Simulation summary

Al<sub>2</sub>CaO<sub>4</sub> (P2<sub>1</sub>/m)
functional: r²SCAN
optical absorption threshold at 10 per micron: 6.437 eV
reflectance at 589 nm: 7.555 %
n(589 nm): 1.758
Im(ñ) at 589 nm: 0.000
n(193 nm): 2.161
Im(ñ) at 193 nm: 0.140
measured: Al2CaO4 (P21/c): refractive index = 1.643 (at 589 nm, single value)

CdPbSe<sub>3</sub>Sn (C2)
functional: HSE06
optical absorption threshold at 10 per micron: 1.715 eV
reflectance at 589 nm: 44.58 %
n(589 nm): 4.751
Im(ñ) at 589 nm: 1.102
n(193 nm): 1.287
Im(ñ) at 193 nm: 1.689

BeCu2GeS4 (C2)
functional: PBEsol
remark: doubtful: it relaxed to a cell whose proportions differ from the given one's by over 8%
optical absorption threshold at 10 per micron: 1.651 eV
reflectance at 589 nm: 29.52 %
n(589 nm): 2.876
Im(ñ) at 589 nm: 1.140
n(193 nm): 2.483
Im(ñ) at 193 nm: 1.698

Ga<sub>2</sub>NbO<sub>10</sub>Sr<sub>2</sub>Ta (P-1)
functional: MS1
optical absorption threshold at 10 per micron: 4.419 eV
reflectance at 589 nm: 12.63 %
n(589 nm): 2.102
Im(ñ) at 589 nm: 0.000
n(193 nm): 1.738
Im(ñ) at 193 nm: 1.048

FeIn<sub>6</sub>Os (Pmn2<sub>1</sub>)
functional: TM
optical absorption threshold at 10 per micron: 0.788 eV
reflectance at 589 nm: 50.82 %
n(589 nm): 5.021
Im(ñ) at 589 nm: 2.141
n(193 nm): 0.699
Im(ñ) at 193 nm: 2.377

BiO<sub>2</sub>S<sub>4</sub>Sb<sub>3</sub> (Cm)
functional: PBEsol
optical absorption threshold at 10 per micron: 1.675 eV
reflectance at 589 nm: 45.06 %
n(589 nm): 4.515
Im(ñ) at 589 nm: 1.567
n(193 nm): 1.269
Im(ñ) at 193 nm: 1.867

AgBC<sub>4</sub>N<sub>4</sub> (P-43m)
functional: r²SCAN
optical absorption threshold at 10 per micron: 4.570 eV
reflectance at 589 nm: 6.597 %
n(589 nm): 1.691
Im(ñ) at 589 nm: 0.000
n(193 nm): 1.595
Im(ñ) at 193 nm: 0.006

Bi<sub>2</sub>InO<sub>6</sub>Y (Pc)
functional: r²SCAN
optical absorption threshold at 10 per micron: 3.738 eV
reflectance at 589 nm: 17.12 %
n(589 nm): 2.412
Im(ñ) at 589 nm: 0.000
n(193 nm): 2.143
Im(ñ) at 193 nm: 1.489

Cu<sub>2</sub>GeHgS<sub>3</sub>Te (Cm)
functional: HSE12
optical absorption threshold at 10 per micron: 2.076 eV
reflectance at 589 nm: 29.81 %
n(589 nm): 3.326
Im(ñ) at 589 nm: 0.489
n(193 nm): 2.218
Im(ñ) at 193 nm: 1.728

La3AuO6 (P2/m)
functional: HSE06
optical absorption threshold at 10 per micron: 4.338 eV
reflectance at 589 nm: 13.75 %
n(589 nm): 2.179
Im(ñ) at 589 nm: 0.000
n(193 nm): 2.758
Im(ñ) at 193 nm: 0.720

Au<sub>4</sub>Ba<sub>2</sub>GeS<sub>4</sub>Se<sub>4</sub>Si (P2)
functional: PBEsol
optical absorption threshold at 10 per micron: 2.199 eV
reflectance at 589 nm: 31.83 %
n(589 nm): 3.538
Im(ñ) at 589 nm: 0.408
n(193 nm): 1.878
Im(ñ) at 193 nm: 1.968

AlIn<sub>3</sub>N<sub>6</sub>Sc<sub>2</sub> (P31m)
functional: MN15-L
optical absorption threshold at 10 per micron: 3.322 eV
reflectance at 589 nm: 19.38 %
n(589 nm): 2.555
n(193 nm): 2.304
Im(ñ) at 193 nm: 1.816

Ca2Ag3AuSi2S8 (P2)
functional: r²SCAN0
optical absorption threshold at 10 per micron: 4.352 eV
reflectance at 589 nm: 16.85 %
n(589 nm): 2.393
Im(ñ) at 589 nm: 0.000
n(193 nm): 2.800
Im(ñ) at 193 nm: 1.316

Bi<sub>4</sub>SeTe<sub>5</sub> (P2/m)
functional: rev-vdW-DF2
optical absorption threshold at 10 per micron: 1.050 eV
reflectance at 589 nm: 73.28 %
n(589 nm): 4.785
n(193 nm): 1.745
Im(ñ) at 193 nm: 1.112

Ir2As2TeSe (P21)
functional: MS2
optical absorption threshold at 10 per micron: 1.939 eV
reflectance at 589 nm: 48.50 %
n(589 nm): 5.444
Im(ñ) at 589 nm: 0.871
n(193 nm): 1.792
Im(ñ) at 193 nm: 2.680

Ca<sub>6</sub>FNSi<sub>2</sub> (Fm-3m)
functional: HSE06
optical absorption threshold at 10 per micron: 1.475 eV
reflectance at 589 nm: 33.40 %
n(589 nm): 3.426
Im(ñ) at 589 nm: 0.994
n(193 nm): 0.953
Im(ñ) at 193 nm: 1.688